First-principles data

According to PBEsol, a neutral vacant O site (site 3 of 3) in orthorhombic VAl$_{4}$O$_{7}$ in Cmcm, No. 63 (24-atom supercell, referenced to the pure elements) has a formation energy of 5.84 eV.
According to r2SCAN, orthorhombic CaFeGaO$_{4}$ in Cmcm, No. 63 has a lattice constant a of 6.098 Å, a cell length b of 9.261 Å and a unit-cell edge length c of 6.406 Å.
According to MACE-MPA-0 (machine-learned potential), monoclinic LaY$_{3}$Sn$_{4}$ in Cm, No. 8 has a G$_{Hill}$ of 32.34 GPa, an E$_{VRH}$ of 81.87 GPa, a highest zone-center phonon frequency of the computed cell of 164.7 cm^-1, a mixing energy relative to LaSn and YSn in the Cmcm structure of 18.48 meV/atom, a Poisson's ratio from the Hill-averaged bulk and shear moduli of 0.266 and a longitudinal wave speed c$_{L}$ in a polycrystal of 4.002 km s⁻¹.
At the r2SCAN level, monoclinic LaWN$_{2}$ in C2/m, No. 12 shows a mass per unit volume of 10.09 g/cm³, a mean NN distance of 2.184 Å and an average distance between W and its 4 nearest neighbours of 2.017 Å.
At the HSE06 level, CaPb2Te3 in P-3m1 shows a calculated bandgap energy of 1.62 eV.
At the HSE06 level, the (100) face of tetragonal Y$_{2}$Pt$_{2}$Sn in P4/mbm, No. 127 (slab thickness = 7.6 Å) shows a vacuum work function of 3.38 eV.
According to PBEsol, orthorhombic CrFe$_{3}$Co$_{4}$ in Fmm2, No. 42 has a heat of formation of 0.02 eV per atom.
According to SevenNet-l3i5 (machine-learned potential), K on the Ag site in tetragonal AgHg$_{2}$BSe$_{4}$ in I$\bar{4}$, No. 82 (substituted fraction x = 1/4) has a substitutional energy of -1.10 eV.
According to WC, a sheet of VSiTe in P4/nmm (1 layer) has a vacuum work function of 4.51 eV.
According to PET-MAD-S 1.6 (machine-learned potential), the (001) face of monoclinic Ti$_{8}$AlSb$_{2}$ in C2/m, No. 12 (slab thickness = 12.7 Å) has a surface energy per unit area of 1.50 J m-2.
According to BEEF-vdW, Ta substituting for V in CaV2O5 in Pmmn (1 in 8) (remark: doubtful: it includes the strain energy of another functional's geometry) has a substitutional energy of -0.29 eV.
At the PBEsol level, the (100) face of tetragonal SrCaGe in P4/nmm, No. 129 (slab thickness = 22.0 Å) shows an electron affinity (EA) of 2.64 eV.